Computed values

Formula	System	Method	Remark	Result
amorphous SiO2 film surface with an areal OH density of 4.1/nm²	reaction O-H* + HfCp(NMe2)3 → O-Hf(C5H5)(NMe2)2* + HNMe2 (HfCp(NMe2)3 = (cyclopentadienyl)tris(dimethylamido)hafnium) at a full inhibitor layer of CF3COOH (bound by CF3COOH + OH* → C2O2F3* + H2O; 3.4 per nm²), less one molecule per cell,, 1.45 nm² periodic slab, gas held at 10 Pa	transition-state theory on r2SCAN+rVV10	not checked against measurements; one patch of a glass that a learned potential made; the slab has a lower form; with estimated vibrations	log10(ν / s⁻¹) of the reaction out of the adsorbed state at 250 °C 11.6; log10(k/s⁻¹) from the adsorbed state at 250 °C 12.5; log10(k_−1/s⁻¹) for the reverse step at 250 °C 11.2; log10 γ (γ = reaction probability per collision) at 250 °C -0.3
bare W(110)	reaction Hf(NMe2)4 → C8H23HfN4* + H* (by C-H scission; Hf(NMe2)4 = tetrakis(dimethylamido)hafnium) at a full inhibitor layer of dichlorodimethylsilane (bound by SiMe2Cl2 → SiC2H6* + 2 Cl*; 2.0 per nm²), 1.48 nm² cell	optB88-vdW//r2SCAN+rVV10	not checked against measurements; the inhibitors move aside, over an unknown barrier	energy of the transition state with respect to the separated reactants -0.34 eV; Ea from the adsorbed state 0.58 eV; shift of the transition-state energy by the inhibitor, inhibited less uninhibited surface, each at its best site 2.59 eV; ΔE_rxn (separated reactants → adsorbed products) -0.84 eV